First-principles data

Y2MoO5 [Pnma, No. 62], (001) face by r2SCAN meta-GGA → ionization energy 3.8 eV
BaBi2Ta2O9 [Cmc21, No. 36], (111) face by r2SCAN meta-GGA → surface energy 0.9 J/m²
SrZnGe [P63/mmc, No. 194] by r2SCAN meta-GGA → shear modulus 41 GPa, Young's modulus 98 GPa
Cu2ZnSiSe4 [Pc] by HSE06 hybrid DFT → computed least direct gap 2.05 eV, computed band gap with spin-orbit coupling 1.98 eV, density 5.16 g/cm³, energy above competing phases -18 meV/atom; vs observed: band gap = 2.22 eV (wurtz-kesterite, direct); Cu2ZnSiSe4 (orthorhombic, Pmn21): density = 5.25 g/cm³ (calculated from lattice parameters)